{"compound": "GaAs (gallium arsenide)", "space_group": "F-43m, No. 216", "system": "Ni interstitial at the As core of the perfect 60° dislocation, Burgers vector 1/2⟨110⟩, line along ⟨110⟩, glide plane (111), core structure: glide set, with a 5/7 ring and a single period, one defect per 16.0 Å of line", "method": "HSE06 on r2SCAN geometries", "remark": "the same calculation in r2SCAN missed its lab check in Si", "binding energy to the dislocation (positive = attractive) at a Fermi level 0.17 eV above the VBM [eV]": 1.24, "binding energy to the dislocation (positive = attractive) at a Fermi level 1.08 eV above the VBM [eV]": 1.17}
{"compound": "Au", "space_group": "Fm-3m, No. 225", "system": "substitutional Pd on the Au site at the 1/2⟨110⟩ 60° dislocation, dislocation with b = 1/2⟨110⟩ lying along ⟨110⟩ in the (111) slip plane, defect–image distance 8.7 Å along the line", "method": "DFT-PBEsol", "remark": "the same calculation in r2SCAN missed its lab check in other metals; only the best place tried, as it's hardly bound or is repelled", "Eb to the dislocation, positive if attractive [eV]": 0.02}
{"compound": "InP", "space_group": "F-43m", "system": "Mn on In's site at the P core of the Lomer edge dislocation, Burgers vector 1/2⟨110⟩, line along ⟨110⟩, glide plane (001), core structure: 5/7 ring, one defect per 16.7 Å of line", "method": "DFT-r2SCAN", "remark": "this method missed its lab check in Si; includes the potential of a charged line, which depends on the cell; the crystal between the cell's cores is strongly sheared", "binding energy to the dislocation (positive = attractive) at a Fermi level 0.37 eV above the VBM [eV]": 0.44, "binding energy to the dislocation (positive = attractive) at a Fermi level 0.61 eV above the VBM [eV]": 0.44}
{"compound": "Ge", "space_group": "Fd-3m, No. 227", "system": "interstitial Ge at the perfect screw dislocation, Burgers vector 1/2⟨110⟩, line along ⟨110⟩, core structure: glide set, reconstructed with a double period, one defect per 16.1 Å of line", "method": "HSE06 on r2SCAN geometries", "remark": "the same calculation in r2SCAN missed its lab check in Si; an electronic state is unsure; the clean core has a lower form", "binding energy to the dislocation (positive = attractive) at a Fermi level 0.17 eV above the VBM [eV]": 2.16, "binding energy to the dislocation (positive = attractive) at a Fermi level 0.42 eV above the VBM [eV]": 2.49}
{"compound": "GaP (gallium phosphide)", "space_group": "F-43m, No. 216", "system": "Si_P substitutional defect at a 90° Shockley partial with Ga core, Burgers vector 1/6⟨112⟩, line along ⟨110⟩, glide plane (111), core structure: glide set, with the double-period reconstruction, one defect per 15.4 Å of line", "method": "dielectric-dependent r2SCAN hybrid on r2SCAN geometries", "remark": "the same calculation in r2SCAN missed its lab check in Si; only the best place tried, as it's hardly bound or is repelled; includes the potential of a charged line, which depends on the cell", "binding energy to the dislocation (positive = attractive) for a mid-gap Fermi level, charge state +1 at the core and -1 in the bulk [eV]": 0.10}
{"compound": "SiC", "space_group": "P6_3mc, No. 186", "system": "substitutional Mo on the Si site at the C core of the basal 30° Shockley partial dislocation, 4H polytype, Burgers vector 1/3⟨1-100⟩, line along ⟨11-20⟩, glide plane (0001), core structure: glide set, with its core atoms paired along the line, one defect per 12.3 Å of line", "method": "DFT-r2SCAN", "remark": "this method missed its lab check in Si", "binding energy to the dislocation in charge state 0 (positive = attractive) [eV]": 1.24, "binding energy to the dislocation in charge state +1 (positive = attractive) [eV]": 1.16}
{"compound": "Si", "space_group": "Fd-3m, No. 227", "system": "interstitial W at the perfect screw dislocation, Burgers vector 1/2⟨110⟩, line along ⟨110⟩, core structure: glide set, reconstructed with a double period, one defect per 15.4 Å of line", "method": "DFT-r2SCAN", "remark": "this method missed its lab check", "binding energy to the dislocation in charge state 0 (positive = attractive) [eV]": 0.92}
{"compound": "AlN (aluminum nitride)", "space_group": "P6_3mc, No. 186", "system": "tin on the aluminum sublattice at a threading edge dislocation with b = 1/3⟨11-20⟩, Burgers vector 1/3⟨11-20⟩, line along [0001], glide plane (1-100), core structure: 4 ring, one defect per 10.0 Å of line", "method": "HSE06 on r2SCAN geometries", "remark": "the same calculation in r2SCAN missed its lab check in Si; the clean core has a lower form, which was corrected for; the core shifts or is rebuilt, so it depends on the defects' spacing", "binding energy to the dislocation (positive = attractive) at a Fermi level 0.5 eV above the VBM [eV]": 1.51, "binding energy to the dislocation (positive = attractive) at a Fermi level 3.72 eV above the VBM [eV]": 3.40}